compound; space group; case; method; elastic strain energy [meV per atom]; mean in-plane stress σ_∥ (positive = tensile) [GPa]
Al2AsGaSb2; P3m1, No. 156; +2% biaxial strain parallel to (11-20); PBE; 7.230; 2.087
AlSe2Tl; I4/mcm, No. 140; +1.5% biaxial strain parallel to (100); PBEsol; 2.668; 1.095